Relaxed structures from a DFT study of N on O's site in amorphous In-Ga-Zn oxide (In:Ga:Zn = 1:2:1)

They can include metastable forms and reference structures, such as a clean host or a free molecule. Learned potentials proposed many of the starting structures, and made any amorphous part.

A periodic cell (Ga36In18NO98Zn18, charge +1), relaxed in r2SCAN:
171
Lattice="12.8828 0 0 0 12.8828 0 0 0 12.8828" pbc="T T T"
O 5.899 3.62 0.141
Ga 11.089 10.966 0.124
O 0.013 10.495 0.152
O 11.073 12.777 0.239
Zn 9.45 1.133 0.331
O 2.948 2.14 0.479
O 7.822 0.144 0.645
Ga 1.047 9.068 0.685
O 3.491 4.92 0.804
O 12.834 5.075 0.832
Zn 4.477 1.059 0.909
In 1.765 6.119 0.974
O 9.686 6.214 1.179
O 10.315 9.753 1.199
In 11.004 7.803 1.333
Ga 2.223 11.771 1.344
Ga 4.813 7.321 1.363
Ga 5.035 10.663 1.428
Zn 12.066 1.017 1.514
O 6.467 6.399 1.472
Ga 9.801 4.167 1.551
Ga 6.29 4.506 1.65
O 2.313 9.958 1.631
In 8.343 10.197 1.657
O 10.078 2.272 1.765
O 3.963 12.148 1.789
O 0.195 7.955 1.878
O 1.028 0.017 2.15
O 3.17 7.167 2.14
O 5.722 1.467 2.342
O 8.034 4.317 2.291
O 5.113 8.977 2.26
Ga 7.078 0.257 2.356
Zn 8.227 6.625 2.413
N 6.582 11.262 2.415
Zn 3.326 4.015 2.53
Ga 12.74 4.286 2.509
O 12.856 2.467 2.724
O 7.962 8.517 2.87
O 1.517 5.008 2.951
O 10.977 4.443 3.1
Zn 3.02 8.784 3.131
Ga 1.497 1.54 3.249
O 5.158 4.574 3.179
O 11.166 0.203 3.39
O 3.067 2.378 3.452
O 11.054 7.914 3.528
O 9.491 10.739 3.466
Ga 12.777 8.563 3.655
O 8.132 0.396 3.837
Ga 6.39 8.789 3.822
O 6.246 10.785 3.804
Zn 12.791 12.105 3.808
In 10.627 2.245 3.873
Zn 4.733 1.562 4.004
O 0.103 10.286 4.209
Zn 8.037 4.505 4.256
O 8.836 6.331 4.275
Ga 9.676 12.293 4.346
Zn 10.722 6.037 4.545
O 5.189 7.532 4.511
In 9.44 9.002 4.521
O 1.4 7.966 4.578
O 3.252 9.948 4.597
O 0.902 0.666 4.733
Ga 5.18 5.67 4.678
In 1.624 5.897 4.832
O 8.864 2.946 4.922
Ga 4.573 11.175 4.864
O 4.157 12.877 5.182
O 12.434 5.799 5.284
O 7.494 8.724 5.494
O 6.724 5.212 5.623
O 3.589 5.69 5.641
O 9.922 0.694 5.713
O 5.758 2.08 5.654
In 7.747 1.145 5.771
O 11.464 2.846 5.803
O 1.382 4.001 5.831
In 1.471 9.841 5.854
O 8.935 11.08 6.087
O 10.133 8.03 6.207
O 5.36 10.167 6.181
Ga 1.764 0.617 6.316
Ga 12.507 4.293 6.339
In 4.394 8.28 6.321
In 8.387 6.689 6.388
Ga 7.191 10.455 6.369
O 9.762 5.14 6.612
Ga 9.539 3.367 6.685
O 1.673 11.735 6.734
Ga 4.866 0.832 6.805
Zn 6.379 3.635 6.794
O 6.536 12.498 6.757
Ga 11.378 1.185 6.917
In 3.115 3.812 6.886
O 3.128 1.666 6.957
O 12.724 9.621 7.205
O 7.884 2.588 7.398
O 2.842 9.108 7.385
O 0.347 1.229 7.481
Ga 11.148 8.76 7.516
O 11.288 12.297 7.494
O 4.888 4.092 7.809
Ga 9.656 11.489 7.756
O 5.402 7.432 7.907
O 10.361 2.262 8.065
O 12.291 4.622 8.126
O 7.26 10.058 8.205
In 0.146 11.528 8.209
O 8.037 6.984 8.478
O 10.247 9.964 8.642
O 5.16 0.862 8.711
O 2.117 3.951 8.732
Ga 6.79 8.363 8.693
Zn 5.165 5.662 8.795
O 8.604 12.635 8.836
O 11.211 7.527 8.914
Ga 3.186 10.123 8.884
In 6.42 11.967 8.89
In 1.04 2.236 9.139
Ga 12.272 6.106 9.197
Zn 10.958 3.757 9.325
In 8.626 1.977 9.377
O 1.826 11.226 9.399
O 9.095 4.083 9.583
O 1.114 6.58 9.648
O 4.616 11.044 9.579
Ga 8.185 5.628 9.778
Ga 2.32 5.184 10.037
O 3.842 6.175 10.146
Ga 4.236 1.502 10.19
O 6.476 5.091 10.167
O 2.401 1.271 10.331
O 12.204 2.558 10.284
O 3.04 8.883 10.346
O 12.453 12.571 10.263
O 6.129 8.581 10.412
O 0.069 9.338 10.448
In 10.87 8.913 10.503
Ga 1.374 8.099 10.627
O 11.559 5.288 10.699
Zn 9.177 12.025 10.652
O 7.061 2.05 10.759
O 4.364 3.263 10.834
Ga 4.433 7.776 10.848
O 7.194 11.622 10.913
O 9.755 1.057 11.138
Ga 6.183 3.617 11.214
In 0.776 11.198 11.178
Ga 11.636 0.968 11.289
O 8.583 6.474 11.377
O 10.255 10.669 11.396
Zn 3.988 11.687 11.35
O 1.766 4.329 11.583
Ga 6.554 10.011 11.6
O 4.828 0.552 11.755
Zn 6.777 0.49 11.922
In 12.514 3.856 12.036
Ga 10.231 5.912 12.042
O 11.114 7.585 12.127
Zn 1.76 1.173 12.192
Ga 3.389 3.641 12.393
O 1.615 7.728 12.436
O 2.264 12.085 12.362
Zn 7.154 7.262 12.468
O 5.116 7.426 12.469
O 5.009 10.478 12.498
O 12.812 1.768 12.624
O 10.387 4.138 12.668
O 7.624 9.178 12.812

A periodic cell (Ga36In18NO98Zn18, charge +1), relaxed in HSE06:
171
Lattice="12.8828 0 0 0 12.8828 0 0 0 12.8828" pbc="T T T"
O 5.983 3.631 0.147
O 12.878 10.488 0.138
Ga 11.079 10.979 0.122
Zn 9.451 1.134 0.348
O 11.065 12.782 0.256
O 2.933 2.116 0.453
O 7.814 0.164 0.65
Ga 1.025 9.067 0.682
O 3.464 4.888 0.777
O 0.008 5.047 0.811
Zn 4.461 1.05 0.913
In 1.786 6.123 0.978
O 9.703 6.243 1.193
O 10.292 9.779 1.2
In 10.987 7.843 1.328
Ga 2.217 11.758 1.336
Ga 4.832 7.343 1.362
Ga 5.047 10.661 1.431
Zn 12.08 1.028 1.503
O 6.482 6.422 1.469
Ga 9.815 4.184 1.557
Ga 6.317 4.532 1.646
O 2.28 9.952 1.637
In 8.331 10.181 1.684
O 10.086 2.292 1.775
O 3.955 12.126 1.773
O 0.164 7.973 1.877
O 1.032 0.013 2.144
O 3.188 7.167 2.123
O 5.709 1.434 2.346
O 8.056 4.352 2.303
O 5.112 8.982 2.275
Ga 7.077 0.248 2.358
Zn 8.241 6.628 2.435
N 6.585 11.251 2.428
Zn 3.342 4.034 2.535
Ga 12.769 4.278 2.485
O 12.872 2.466 2.716
O 7.959 8.518 2.901
O 1.521 5.024 2.956
O 11.013 4.455 3.082
Zn 3.017 8.784 3.127
Ga 1.508 1.536 3.238
O 5.17 4.607 3.157
O 11.164 0.227 3.422
O 3.074 2.376 3.424
O 11.045 7.953 3.529
O 9.489 10.745 3.485
Ga 12.774 8.582 3.654
O 8.119 0.391 3.847
O 6.248 10.786 3.785
Zn 12.797 12.118 3.81
In 10.638 2.263 3.868
Ga 6.392 8.793 3.855
Zn 4.727 1.552 4.008
O 0.108 10.296 4.218
Zn 8.05 4.5 4.274
O 8.858 6.321 4.298
Ga 9.673 12.31 4.344
Zn 10.757 6.072 4.471
O 5.185 7.541 4.541
In 9.437 9.024 4.548
O 1.391 7.968 4.57
O 3.247 9.959 4.591
O 0.929 0.667 4.723
Ga 5.178 5.673 4.679
In 1.607 5.901 4.836
O 8.88 2.93 4.919
Ga 4.578 11.168 4.855
O 4.178 12.864 5.186
O 12.424 5.812 5.293
O 7.504 8.72 5.509
O 6.722 5.208 5.611
O 3.573 5.649 5.601
O 9.899 0.669 5.749
O 5.771 2.058 5.654
In 7.745 1.125 5.784
O 11.461 2.841 5.8
O 1.36 4.023 5.842
In 1.479 9.85 5.848
O 5.381 10.156 6.15
O 8.938 11.06 6.106
O 10.136 8.045 6.217
Ga 1.754 0.627 6.322
Ga 12.484 4.304 6.339
In 4.417 8.298 6.344
In 8.43 6.678 6.398
Ga 7.2 10.447 6.393
Ga 9.525 3.344 6.684
O 9.737 5.111 6.667
O 1.656 11.744 6.729
Ga 4.867 0.826 6.804
Zn 6.373 3.626 6.779
O 6.54 12.485 6.773
Ga 11.374 1.19 6.925
O 3.134 1.671 6.924
In 3.1 3.809 6.867
O 12.734 9.622 7.198
O 7.878 2.571 7.396
O 2.858 9.128 7.373
O 0.349 1.254 7.479
Ga 11.156 8.771 7.521
O 11.303 12.308 7.51
O 4.872 4.103 7.77
Ga 9.668 11.504 7.756
O 5.387 7.437 7.929
O 10.352 2.259 8.065
O 12.278 4.643 8.123
O 7.236 10.045 8.218
In 0.15 11.516 8.196
O 8.024 6.964 8.476
O 10.263 9.978 8.641
O 5.144 0.841 8.708
O 2.112 3.948 8.712
Ga 6.79 8.346 8.705
Zn 5.157 5.643 8.797
O 8.603 12.629 8.838
O 11.224 7.548 8.921
Ga 3.178 10.116 8.894
In 6.411 11.958 8.895
In 1.039 2.247 9.14
Ga 12.264 6.114 9.201
Zn 10.952 3.765 9.312
In 8.621 1.974 9.375
O 1.804 11.2 9.397
O 9.09 4.064 9.605
O 4.605 11.04 9.578
O 1.107 6.579 9.653
Ga 8.18 5.609 9.781
Ga 2.311 5.183 10.011
O 3.833 6.166 10.146
Ga 4.237 1.492 10.193
O 6.475 5.069 10.158
O 2.4 1.275 10.312
O 12.205 2.566 10.272
O 3.044 8.862 10.342
O 12.456 12.572 10.275
O 6.134 8.574 10.422
In 10.888 8.928 10.501
O 0.078 9.326 10.467
Ga 1.38 8.089 10.637
O 7.055 2.043 10.741
O 11.553 5.3 10.701
Zn 9.173 12.025 10.651
Ga 4.439 7.761 10.844
O 4.371 3.242 10.856
O 7.188 11.615 10.909
O 9.758 1.056 11.136
Ga 6.187 3.609 11.223
In 0.76 11.192 11.172
Ga 11.631 0.978 11.273
O 8.576 6.452 11.379
O 10.262 10.671 11.393
Zn 3.993 11.674 11.362
O 1.747 4.292 11.528
Ga 6.557 10.008 11.604
O 4.827 0.54 11.75
Zn 6.777 0.492 11.917
In 12.507 3.861 12.018
Ga 10.231 5.928 12.044
O 11.086 7.609 12.127
Zn 1.747 1.151 12.169
Ga 3.334 3.619 12.367
O 1.602 7.724 12.447
O 2.248 12.062 12.355
Zn 7.16 7.268 12.47
O 5.113 7.421 12.467
O 5.018 10.469 12.506
O 12.799 1.773 12.602
O 10.409 4.17 12.686
O 7.618 9.186 12.828

A periodic cell (Ga36In18O99Zn18), relaxed in r2SCAN:
171
Lattice="12.8828 0 0 0 12.8828 0 0 0 12.8828" pbc="T T T"
O 0.078 10.452 0.043
Ga 11.164 10.968 0.066
Zn 9.645 1.227 0.209
O 11.189 12.769 0.222
O 3.042 2.176 0.406
O 8.012 0.373 0.602
O 0.028 5.072 0.72
Ga 1.06 9.018 0.681
In 1.901 6.014 0.851
Zn 4.393 1.034 1.059
O 9.327 6.319 1.12
In 10.816 7.728 1.103
O 10.356 9.76 1.138
O 3.662 4.85 1.154
Zn 12.117 1.126 1.446
Ga 9.772 4.31 1.387
Ga 2.185 11.764 1.395
Ga 4.869 7.398 1.485
O 10.235 2.386 1.638
Ga 6.252 4.413 1.648
Ga 5.107 10.699 1.582
O 12.842 7.969 1.685
In 8.382 10.098 1.681
O 2.102 9.991 1.826
O 3.942 12.104 1.827
O 3.104 7.362 1.946
O 6.758 11.338 2.036
O 1.002 0.077 2.113
O 8.044 4.19 2.087
Ga 7.195 0.263 2.247
O 5.802 1.401 2.265
O 6.082 6.253 2.335
Ga 12.727 4.361 2.415
Zn 8.077 6.699 2.542
O 5.065 9.072 2.481
O 0.018 2.544 2.726
Zn 3.162 4.155 2.938
O 10.953 4.566 2.935
O 1.394 5.195 2.915
O 7.778 8.593 3.043
Zn 2.921 8.792 3.217
Ga 1.529 1.576 3.254
O 3.166 2.269 3.316
O 11.119 0.351 3.409
O 5.679 3.954 3.359
O 10.796 7.965 3.361
Ga 12.498 8.663 3.374
O 9.457 10.783 3.436
Zn 12.745 12.208 3.74
O 8.067 0.371 3.846
In 10.591 2.407 3.758
Zn 5.028 2.125 3.887
Zn 7.824 4.308 4.087
Ga 6.194 8.789 4.113
O 12.607 10.358 4.08
O 8.796 6.082 4.281
Zn 10.71 6.176 4.299
O 1.088 8.048 4.307
Ga 9.678 12.365 4.271
Ga 5.299 5.598 4.36
In 9.343 9.1 4.619
O 0.981 0.617 4.69
O 3.579 5.036 4.667
O 5.033 7.445 4.708
In 1.517 6.035 4.847
O 8.809 2.913 4.93
O 3.067 9.637 4.945
O 5.762 10.409 5.024
O 12.292 5.771 5.206
O 6.66 5.178 5.591
O 7.45 8.591 5.646
In 1.064 9.773 5.632
O 5.663 1.956 5.727
O 1.311 3.935 5.655
O 9.822 0.533 5.824
In 7.66 1.007 5.84
O 11.302 2.866 5.752
Ga 4.131 10.895 5.789
O 3.739 12.642 5.923
O 10.148 7.842 6.074
O 8.961 10.851 6.083
Ga 12.485 4.229 6.178
Ga 1.825 0.457 6.292
In 8.23 6.62 6.281
Ga 7.131 10.49 6.334
In 3.974 7.861 6.505
O 1.394 11.56 6.625
Ga 9.45 3.288 6.696
O 2.464 6.51 6.681
Zn 6.363 3.625 6.791
In 2.971 4.228 6.793
O 6.58 12.325 6.801
Ga 11.348 1.054 6.908
Ga 4.595 1.038 6.981
O 2.87 1.824 7.156
O 12.698 9.394 7.231
O 9.099 4.974 7.321
O 0.299 1.148 7.369
O 7.811 2.453 7.435
O 3.97 9.837 7.361
Ga 11.076 8.544 7.452
O 11.304 12.158 7.525
O 4.786 4.155 7.654
Ga 9.669 11.373 7.721
O 12.268 4.633 7.942
O 10.371 2.191 8.027
O 5.269 7.379 8.04
O 6.987 10.047 8.14
O 8.017 7.087 8.345
In 0.138 11.317 8.263
O 10.2 9.785 8.569
Ga 6.715 8.328 8.654
O 5.171 0.877 8.754
O 2.103 4.069 8.774
Zn 5.205 5.592 8.805
O 8.668 12.539 8.834
In 1.316 2.16 8.865
O 11.315 7.387 8.874
In 6.505 12.017 8.94
Ga 12.531 6.054 9.045
Ga 3.516 10.245 9.082
Zn 11.158 3.638 9.222
Ga 8.422 5.44 9.237
O 1.972 11.165 9.347
In 8.729 1.963 9.406
O 1.305 6.582 9.654
O 6.718 4.847 9.763
O 9.37 3.962 9.868
O 4.837 11.139 9.945
O 12.487 2.507 10.147
Ga 2.497 5.175 10.138
O 12.543 12.465 10.197
O 2.476 1.22 10.301
Ga 4.3 1.484 10.287
O 3.244 8.798 10.303
O 0.182 9.349 10.315
O 4.077 6.071 10.374
In 10.968 8.873 10.398
O 6.262 8.534 10.492
O 11.843 5.207 10.553
Ga 1.506 8.128 10.585
Zn 9.278 12.005 10.656
O 7.15 2.015 10.76
O 4.448 3.268 10.797
O 8.712 6.404 10.935
Ga 6.294 3.624 11.039
Ga 4.603 7.705 11.021
O 7.311 11.651 10.992
O 9.938 1.037 11.05
Ga 11.819 0.98 11.129
In 0.927 11.19 11.151
O 10.383 10.633 11.315
Ga 10.32 5.775 11.563
Ga 6.573 10.075 11.643
Zn 4.096 11.738 11.648
O 2.042 4.514 11.805
O 4.926 0.599 11.861
In 12.708 3.85 11.945
O 11.08 7.475 11.943
Zn 6.857 0.517 11.985
Zn 7.492 7.391 12.018
Zn 1.853 1.247 12.143
O 1.722 7.764 12.393
O 2.307 12.111 12.422
O 0.003 1.786 12.548
Ga 3.757 3.715 12.565
O 10.508 4.257 12.582
O 5.438 7.31 12.629
O 5.037 10.354 12.646
O 5.831 3.901 12.839
O 7.737 9.179 12.761
